DFT results

## α-SiO2(0001) (quartz) with 9.7 geminal Si–OH groups per nm², S atom (bonded to O of the surface; accepting an H bond from O) of adsorbed atomic S, coverage 0.70 × 10¹⁴ cm⁻²
r2SCAN ΔSCF on r2SCAN+rVV10 geometries results
remark: not checked against measurements; at best metastable, as a reacted form is lower
core-level S 2p3/2 binding-energy shift (relative to S bonded to 2 H in gaseous H2S): -2.16 eV
initial-state part of the S 2p3/2 shift (relative to S bonded to 2 H in gaseous H2S): -0.49 eV
final-state (screening) part of the S 2p3/2 shift (relative to S bonded to 2 H in gaseous H2S): -1.67 eV